Simulation summary

crystal	symmetry	system	theory	surface energy [J/m²]
NaBaAgSiTe4 (001)	I-4, tetragonal	-	r2SCAN meta-GGA	0.34
hexagonal OsB (10-11)	-	-	r2SCAN meta-GGA	3.43
Li2La3Ga2Ge3O5 (0001)	R-3m, rhombohedral	-	r2SCAN meta-GGA	0.57
Pt4HgZn3	P4/mmm	(001) surface, another cut	r2SCAN meta-GGA	1.21
Sb2TeSe2 (130)	Pnma, orthorhombic	-	r²SCAN+rVV10	0.28
NbTeI3 (110)	P2/c, monoclinic	-	r²SCAN+rVV10	0.18
SrAg4Au (10-10)	P-6m2, hexagonal	-	GGA-PBEsol	0.89
Tl2GaAlTe4	I-42m	(321) surface	r2SCAN meta-GGA	0.24
PbPt2Te3 (0001)	P-3m1, trigonal	-	r²SCAN+rVV10	0.37
Ti2Co2SnTe (110)	P-4m2, tetragonal	NM calculation	r²SCAN+rVV10	2.31
Tc2Ru3C	P-6m2	(10-10) surface	r2SCAN meta-GGA	3.11
IrAlSi6 (0001)	R-3m, rhombohedral	-	r2SCAN meta-GGA	1.24
TlCdAsSe3	Pmn21	(120) surface	r²SCAN+rVV10	0.38
Zr4N5 (201)	C2/m, monoclinic	-	GGA-PBEsol	1.28
Cs2Te3	Cmc21	(110) surface	r²SCAN+rVV10	0.24
MnTe2O5 (001)	Pbcn, orthorhombic	-	r²SCAN+U	0.35